rev-vdW-DF2 predicts that PtCl2(CO)2 adsorbed on Si-terminated PtSi(011) (axes b < a < c) precovered with 5.7 I per nm² (1.58 nm² cell) (remark: the surface itself rearranges; it may split as it lands) has a Pt–C bond length in the adsorbate of 1.89 Å, a C–O bond length in the adsorbate of 1.14 Å and a longest Pt–Cl bond in the adsorbed species of 2.31 Å.